Calculated properties

compound, system, functional, r_min(Sn–Si) measured from the solute [Å], r_min(Sn–Ti) measured from the solute [Å], QTAIM charge of the Sn solute [e], Voronoi volume of the Sn solute [Å³]
Sn substituting for Si at the (113) twin boundary in C54 TiSi2, "most stable site, one solute atom per 0.72 nm², with a the shortest axis and c the longest", r²SCAN, 2.80, 2.81, -0.10, 17.3